Calculated properties

The recoil ejection of S from the surface of monolayer of MoS₂ to which 5.7 O per nm² have been added (kick along the outward normal to the S atom, which has 2 S-Mo and 1 S-S bonds to the surface and lies 4.55 Å below the highest atom, 1.40 nm² cell at 0 K, one trajectory after a recoil of 6.802 eV) was studied in r²SCAN molecular dynamics, where its elevation of S relative to its starting height at an elapsed time of 8.56 fs equals 0.53 angstrom, its elevation of S relative to its starting height at an elapsed time of 18.58 fs equals 1.06 angstrom, its elevation of S relative to its starting height at an elapsed time of 28.56 fs equals 1.50 angstrom, its elevation of S relative to its starting height at an elapsed time of 42.61 fs equals 2.03 angstrom, its elevation of S relative to its starting height at an elapsed time of 58.8 fs equals 2.54 angstrom and its elevation of S relative to its starting height at an elapsed time of 76.29 fs equals 3.02 angstrom.